First-principles data

NiAuSn2 in P-3m1 was studied in r2SCAN, where its lowest ω_opt(Γ) (< 0 if imaginary) equals 85.21 cm-1.